Crystal, Space group, Case, Theory, Remark, Result
Pca2₁ Hf0.5Zr0.5O2 with 6.25% Ge on the cation sites, -, "(001) growth plane, -2% biaxial strain, disorder represented by a single quasi-random Hf15Zr15Ge2O64 supercell", r2SCAN+rVV10, -, average Bader charge per Ge atom 2.52 e; average Bader charge per Hf atom 2.72 e; average Bader charge per Zr atom 2.69 e; average Bader charge per O atom -1.35 e
theta-aluminum oxide, -, "V_O, charge +1, spin 1/2, on the O site with 3 Al at a mean 1.83 Å, about Cs symmetry, nucleus: Al with 3 O at 1.74 to 1.77 Å, with the most spin", HSE, this charge is never the stable one; the isotropic part lacks core polarization, isotropic component of the aluminum-27 hyperfine interaction 448 MHz; axial part b of the aluminum-27 hyperfine interaction (A∥ = A_iso + 2b) 28.0 MHz
β-Si3N4, P63/m, "Mg on Si's site, net spin 2 μB at charge 0 and 1 μB at charge -1", HSE, "from an extrapolated curve; such barriers missed their lab check, and real ones can be far lower", classical hole capture barrier at charge -1 from the configuration coordinate diagram 0.00 eV; Marcus barrier for hole capture in charge state -1 0.01 eV
Si36N22C28H54 model of a-SiCN:H at 39 at% H, -, "one N2 molecule, static, min.-energy site, 1 cell, d(center–nearest atom) = 2.17 Å in pristine glass, min. contact d(N···H) = 2.57 Å", r2SCAN+rVV10, the glass is a bond-switching model, "highest harmonic frequency of the guest (host atoms fixed) 2490 cm-1; harmonic wavenumber ν̃ of the 2nd highest guest mode in a rigid glass matrix 140 cm-1; guest harm. vib. freq. (3rd highest, glass fixed) 100 cm-1; 4th highest harmonic frequency from the guest-only partial Hessian 90 cm-1; 5th highest harmonic frequency from the guest-only partial Hessian 80 cm-1; 6th highest harmonic frequency from the guest-only partial Hessian 60 cm-1"
"methylated amorphous SiO2 (a model of SiOCH), with 2.8 Si-CH3 and 1.4 OH per nm²", -, "reaction C6H15OSi* + H* → C6H16OSi at a full inhibitor layer of butyl(dimethylamino)dimethylsilane (bound by SiMe2(nBu)(NMe2) + H* → SiC6H15* + C2H7N; 0.7 per nm²), 1.45 nm² cell", r2SCAN+rVV10, "this method missed its lab check on layers' densities and losses; from a constrained structure, not a true saddle; one patch of a glass that a learned potential made; the products lie above the transition state; the saddle may be that of another motion; the slab may have a lower form", kinetic barrier 5.76 eV
orthorhombic Hf0.5Zr0.5O2(100) on amorphous Al2O3, -, O atom (bonded to 3 Al at 1.75 to 1.97 Å; 2.4 Å from the defect's centre; 2.4 Å into the amorphous Al2O3 from the interface) at interstitial H (charge -1; 2.3 Å into the amorphous Al2O3 from the interface) in a stack, HSE, one small model of the interface; the alloy is an ordered stand-in; includes a wider rearrangement of the stack; atoms move off their sites, O IAO charge (ground state) -0.91 e
an extra Al atom in amorphous Ti42C17N41, -, "relaxed from the largest voids, mean over sites", RPBE on r2SCAN geometries, not checked against measurements; a learned potential made the glass, insertion energy relative to bulk Al -0.57 eV
"amorphous SiO2 (OH/Si = 1/6, modeled as Si36O75H6)", -, "one CH4 molecule, bottleneck of one cell, ring = 7 Si + 7 O, d(bottleneck center–nearest atom) = 2.1 Å in the unperturbed host, guest–host d_min = 2.04 Å for H···O", rev-vdW-DF2 on r2SCAN+rVV10 geometries, not checked against measurements; the glass is a bond-switching model; counted from a lower form of the glass; a lower path may be missing, "permeation activation energy EP (maximum along the most favorable pathway through the glass, measured from the free gas) 1.76 eV; Ea for diffusion (highest transition state on the easiest route through the glass vs. the most stable site) 2.00 eV"
"AlEt3 adsorbed on Si(111), with one H on each top Si atom", -, "coverage 0.87 per nm², intact", RPBE-D3//r2SCAN+rVV10, "not checked against measurements; counts from the monomer, though the vapour can be largely dimers", "electronic adsorption energy ΔE_ads, exothermic negative -0.57 eV"
a-InGaZnO4 (cooling rate 270 K/ps), -, "Zn atom (neighbours O at 1.92, 1.95 and 1.97 Å; H at 1.71 Å; nearest metal In at 2.90 Å; 1.71 Å from the defect) at interstitial H (charge -1; as H on metal; nearest metals Zn at 1.7 Å, In at 1.9 Å, Ga at 2.9 Å, In at 3.1 Å and Ga at 3.5 Å)", LAK on r2SCAN geometries, such values missed their lab check; a learned potential made the glass; usually not the lowest form at this charge; includes a lasting rearrangement of the glass, ⁶⁷Zn NQCC (C_Q) 14.6 MHz; EFG asymmetry parameter η 0.53
the reaction Rh(CH2CHCHCH2)(Cp)* + O* → Rh(CH2CHCHCH)(Cp)* + OH* on Rh(111), -, -, rev-vdW-DF2, -, "r(C···H) of the scissile bond in the transition structure 1.31 Å; H–O distance in the transition state, forming bond 1.39 Å; magnitude of the imaginary frequency at the transition state in the rigid-slab approximation 1266 cm-1; net atomic Bader charges summed over the adsorbate in the transition state -0.76 e; zero-point energy contribution to the forward activation barrier -0.22 eV"
amorphous phase of In-Ga-Zn-O with 1:2:1 cation stoichiometry, -, "O atom (bonded to 2 In and 1 Ga at 1.81 to 2.11 Å) (the higher in coupling of 2 such), defect-free quenched configuration #2", LAK on r2SCAN geometries, such values missed their lab check; a learned potential made the glass, ¹⁷O quadrupolar coupling constant C_Q 5.19 MHz
gas-phase dissociation Zr(NHMe)(OMe)3 → Zr(NHMe)(OMe)2 + OCH3, -, -, B2GP-PLYP-D3(BJ)//ωB97X-D3(BJ), not checked against measurements, "bond strength (BDE, 0 K) 4.91 eV"
reaction Ti(N(CH3)2)(NH2)* → Ti(HN(CH3)2)(NH)* on N/Ti-terminated TiN(100), -, -, r2SCAN+rVV10//rev-vdW-DF2, the same calculation in rev-vdW-DF2 missed its lab check, "forward barrier Ea,fwd, referenced to the adsorbed reactant 2.36 eV"
homonuclear pair of neutral sulfur atoms in isolation, -, lowest-energy spin-unrestricted solution found, scalar-relativistic r2SCAN, -, difference between the numbers of majority- and minority-spin electrons at 1.5 Å 2; difference between the numbers of majority- and minority-spin electrons at 1.6 Å 2; difference between the numbers of majority- and minority-spin electrons at 1.8 Å 2
"CoCp(CO)2 adsorbed on Ge(100)-(2×1), with one Cl on each dimer atom", -, "not dissociated, surface concentration 0.78E14 cm-2", r2SCAN+rVV10, not checked against measurements, "electronic adsorption energy ΔE_ads, exothermic negative -0.48 eV"
amorphous phase of In-Ga-Zn-O with 2:1:3 cation stoichiometry, -, "In atom (bonded to 5 O; 3.62 Å from the defect) at interstitial H (charge -1; as H on metal; nearest metals In at 1.8 Å, In at 2.5 Å, In at 2.9 Å, In at 3.2 Å and Zn at 3.3 Å)", r²SCAN, "such values missed their lab check, which had only other elements; a learned potential made the glass; usually not the lowest form at this charge", ¹¹⁵In NQCC (C_Q) -227 MHz; EFG asymmetry parameter η 0.75
C-for-S substitution in a freestanding 1T-phase HfS2 monolayer, -, -, HSE, "the same atoms are lower as another defect; such sites, shapes and spins missed their lab check", "total spin moment, charge state -2 0.0 μB; nearest-neighbour C–Hf distance in charge state -2 2.06 Å; C Bader charge, charge state -2 -1.74 e"
gas-phase ion-pair formation e⁻ + HfMe3 → HfMe2⁺ + CH3⁻ + e⁻, -, -, r2SCAN-D4//ωB97X-D3(BJ), not checked against measurements, thermochemical threshold Eth(0 K) 9.47 eV
the second transition state in the aqueous cleavage of the Si-Si bond of SiH2(OH)-Si(SiH3)(GeH3)2 (a cluster model of SiGe) by F⁻, -, "3 further explicit waters, etchant at 1 mol/L, associative path; at this point: Si-Si breaks", ωB97M-V/SMD//B3LYP-D4, -, Wiberg bond order between the central Si and the leaving Si 0.55; IAO-derived charge of the silicon center 1.18 e; partial charge on the leaving silicon from intrinsic atomic orbital analysis -0.24 e
BH/W(110), -, 1.14 nm² of surface per periodic cell, rev-vdW-DF2, -, Φ at 0.9 adsorbates per nm² 5.13 eV; mean atoms-in-molecules (Bader) net charge per adsorbate at 0.9 per square nanometre -0.62 e; Φ at 5.3 adsorbates per nm² 5.08 eV; mean atoms-in-molecules (Bader) net charge per adsorbate at 5.3 per square nanometre -0.55 e; Φ at 7.9 adsorbates per nm² 5.12 eV; mean atoms-in-molecules (Bader) net charge per adsorbate at 7.9 per square nanometre -0.49 e
the gas-phase abstraction PtCl2(CO)2 + CH3 → PtCl(CO)2 + CH3Cl, -, -, transition-state theory with Eckart tunneling on r2SCAN-D4//ωB97X-D3(BJ), not checked against measurements; strong spin-orbit coupling is left out, log₁₀[k∞(100 °C)/(cm³ molec⁻¹ s⁻¹)] -18.8; log₁₀[k∞(200 °C)/(cm³ molec⁻¹ s⁻¹)] -17.3; log₁₀[k∞(300 °C)/(cm³ molec⁻¹ s⁻¹)] -16.4; log₁₀[k∞(400 °C)/(cm³ molec⁻¹ s⁻¹)] -15.7
*Ru(CH2CCH2) → *Ru + *CH2CCH2 on Ru(0001), -, -, harmonic transition-state theory on optB88-vdW//rev-vdW-DF2, the same calculation in rev-vdW-DF2 missed its lab check on barriers, "log10(kf/s⁻¹) at 200 °C 11.1; log10(kf/s⁻¹) at 300 °C 11.5; log10(kf/s⁻¹) at 400 °C 11.8; log10 of the reverse rate constant in s⁻¹ at 300 °C, per site at unit coverages 10.3"
"aminated m-HfO2(001) (3.8 bridging NH2/nm², 3.8 bridging OH/nm²)", -, "etch step *Hf + *OH + HCl(g) → *Hf-Cl + H2O(g) (HCl turning OH into H2O), simulation cell with a 1.06 nm² cross-section parallel to the surface", rev-vdW-DF2//r2SCAN+rVV10, "not checked against measurements; the surface is metastable, as it has a lower form", "adsorption energy of the reactant in the initial state, negative when bound -0.25 eV; ΔE_rxn (separated reactants → separated products, most favourable site found) 0.70 eV"